Calculated properties

We ran DFT (r2SCAN) on the (010) surface of In2AlPAs2 (space group Cm) (4.2 Å film) (remark: doubtful: it includes the strain energy of another functional's geometry) and found that its γ_surf is 0.57 J/m^2.